formula	system	functional	remark	electron affinity [eV]
InSe	isolated sheet	DFT (PBEsol)	-	4.36
InSbSiTe4	sheet, on the lattice of InSbGeTe4	HSE06@PBE	doubtful	4.21
InCl<sub>3</sub>	isolated sheet	DFT (r2SCAN)	-	3.96
ordered As<sub>2</sub>S<sub>1.5</sub>Te<sub>1.5</sub>	isolated sheet	HSE06@PBE	doubtful	4.81
Hg<sub>6</sub>TeS<sub>3</sub>Se<sub>2</sub>	isolated sheet	SCAN	doubtful	4.93
SnS<sub>2</sub>	isolated sheet	DFT (LDA)	-	5.42
C<sub>3</sub>NH<sub>5</sub>I	isolated sheet, same cell size and shape as C<sub>3</sub>NH<sub>5</sub>Br	HSEsol	-	2.42
PbFI	isolated sheet	HSE03	-	4.07
Sn4Se3Te	sheet	DFT (PBEsol)	-	3.52
USbAsO6	sheet, +3% biaxial strain in its plane	DFT (PBEsol)	doubtful	4.31
SnSeTe	sheet, +3% biaxial strain in its plane	hybrid DFT (HSE06)	-	5.54
WMoO6	sheet	PBE0@PBE	doubtful	6.71
ordered Sb2S0.5Se0.5Te2	nanosheet, uniaxially strained by +2% along a shortest lattice vector	HSE06@PBE	doubtful	4.05
ZrNI	sheet, on the lattice of UNI	hybrid DFT (HSE06)	-	4.00
AsSbSeTe<sub>2</sub>	isolated sheet	vdW-DF2	doubtful	5.48
AlSe	sheet	rev-vdW-DF2	-	4.04
ordered PbSe<sub>0.5</sub>Te<sub>0.5</sub>	isolated sheet, same cell size and shape as Sn<sub>2</sub>SeTe	DFT (PBEsol)	doubtful	3.58
Sb<sub>2</sub>Te<sub>3</sub>	isolated sheet	DFT (r2SCAN)	-	4.12
Sn<sub>2</sub>HfSe<sub>6</sub>	isolated sheet	hybrid DFT (HSE06)	-	5.43
ReTaS<sub>2</sub>Se<sub>2</sub>	isolated sheet	MVS	doubtful	4.90
W2S2SeTe	sheet	TASK	doubtful	3.88
As<sub>5</sub>P	isolated sheet	DFT (LDA)	doubtful	4.08
ordered GaTe0.25Se0.25S0.5	nanosheet, uniaxially strained by +1.5% along a shortest lattice vector, transverse dimensions unchanged	MS2	doubtful	3.99
Sn2SSe	sheet, +0.75% biaxial strain in its plane	WC	-	3.42
ScSb<sub>3</sub>Se<sub>4</sub>Te<sub>2</sub>	isolated sheet, uniaxial ΔL/L<sub>0</sub> = +1% along the in-plane direction orthogonal to a shortest lattice vector	DFT (r2SCAN)	doubtful	4.76
YI<sub>3</sub>	isolated sheet	DFT (r2SCAN)	-	3.65
SnZnSe2	sheet, +2.4% biaxial strain in its plane	PBEsol+D3(BJ)	doubtful	4.25
InF	sheet	DFT (PBEsol)	-	3.01
Bi<sub>2</sub>O<sub>2</sub>ClBr	isolated sheet, biaxial strain ε<sub>∥</sub> = +2%	DFT (r2SCAN)	-	4.94
GeBiSbSe<sub>4</sub>	isolated sheet	DFT (r2SCAN)	doubtful	5.61
PbFCl	sheet	DFT (r2SCAN)	-	3.64
Sn<sub>3</sub>TiSe<sub>8</sub>	isolated sheet, uniaxial strain of +1.5% in the sheet plane, transverse to the shortest primitive vector, no Poisson relaxation	MS0	-	5.76